First-principles data

The reaction H2(g) + Cl* → H* + HCl(g) (exchange with a surface group; the molecule's H atom bonds to the surface group's Cl atom, and the rest of the molecule stays on the surface) at a surface In atom on otherwise clean 2×2-reconstructed InP(111)A (a neighbouring P bears H, 1.80 nm² cell) was studied in r2SCAN+rVV10 (remark: that state lies past the path's highest saddle), where its ZPE contribution to the adsorption energy of the precursor state before reaction equals 0.06 eV.